{"compound": "[Ge(C₆H₄O₂)(H₂O)] in water", "system": "trigonal pyramidal, singlet, ligand bound by 2 phenolic O; ligand, in any protonation state: catecholate", "method": "ωB97M-V/SMD//B3LYP-D4 with no outer waters", "HOMO energy [eV]": -8.039, "LUMO energy (may be a diffuse state) [eV]": 0.856, "continuum solvation energy [kJ/mol]": -65.6, "dipole moment [D]": 5.79}